Calculated properties

| Formula | Symmetry | System | Theory | Result |
|---|---|---|---|---|
| Ni4Al3Si | Im-3m | (110) surface | RPBE | RPBE ΔE_ads(*Cl) -0.739 eV |
| Bi2TeS2 | R3m | - | r2SCAN+D4 | average volume per atom 29.1 Å³/atom |